Simulation summary

With r2SCAN+rVV10, we obtain for a neutral missing sulfur atom (site 2 of 2) in monoclinic NiPS3 (space group #12) (30-atom cell, from the pure elements) (remark: doubtful: it includes the strain energy of another functional's geometry) a formation energy E_f of 1.63 eV. Calculations on trigonal AuCuSn2 (space group #164) with SevenNet-0 (machine-learned potential) yield an elastic modulus C44 of 19.23 GPa. With DFT (PBEsol), we obtain for a neutral missing tantalum atom (site 2 of 2) in hexagonal ordered Ta0.8Nb0.2N (space group #187) (40-atom cell, from the pure elements) a formation energy E_f of 3.95 eV. With HSE06@PBE, we obtain for a (10-10)-oriented hexagonal NaBaP surface (space group #189) (13.6 Å film) a calculated E_g^dir of 1.192 eV. With hybrid DFT (HSE06), we obtain for a sheet of CrSBr (space group Pmmn) (2 layers) a maximum spin magnetic moment on a single atom of 3.104 Bohr magnetons. Calculations on a neutral ruthenium-on-iridium antisite in hexagonal RuIr (space group #187) (36-atom cell) with DFT (PBEsol) yield a mean radial displacement of the defect's first coordination shell (positive outward) of -0.011 angstrom and a maximum atomic displacement in the host lattice of 0.012 angstrom. With optB88-vdW, we obtain for cubic ordered Rb0.5Na0.5 (space group #221) a near-Fermi-level density of states (DOS, window half-width ≈ 0.4 eV) of 0.527 states/eV per atom, a directionally averaged bare plasma frequency of 3.294 eV and a bulk resistivity × MFP, directional mean of 32.09 10⁻¹⁶ Ω m². With DFT (PBEsol), we obtain for a (10-10)-oriented trigonal ReRu surface (space group #164) (4.8 Å film) a near-Fermi-level density of states (DOS, window half-width ≈ 0.2 eV) of 1.214 states/eV per atom. With DFT (PBE), we obtain for monoclinic InGaAlBSb4 (space group #8) a volume of 28.4 Å^3/atom. Calculations on a (110)-oriented fluorite-type Al2Cu surface (12.3 Å film) with DFT (PBEsol) yield a work function of 4.52 eV. With DFT (PBE), we obtain for the (11-20) surface of Cd2Zn3S4Se (space group R3m) (8.0 Å film) a calculated electronic band gap of 1.98 eV. With DFT (PBE), we obtain for a (11-20)-oriented trigonal GeSi5 surface (space group #156) (7.8 Å film, hydrogen-capped) a valence band maximum below the vacuum level of 4.73 eV. Calculations on a (11-20)-oriented trigonal La2YLuO6 surface (space group #156) (3.8 Å film) with DFT (PBE) yield a conduction band minimum below the vacuum level of 1.62 eV. Calculations on a (010)-oriented monoclinic SnGeSTe surface (space group #8) (8.4 Å film) with DFT (r2SCAN) yield a conduction band minimum below the vacuum level of 3.91 eV. Calculations on a sulfur atom occupying a selenium lattice site (site 4 of 7) in monoclinic ordered HfSe1.75Te0.25 (space group #6) (1 in 14) with PBE+D3(BJ) yield a ΔE_sub of -0.51 eV. With PBE+D3, we obtain for a (110)-oriented B3 MgTe surface (16.1 Å film) a valence band maximum below the vacuum level of 5.06 eV.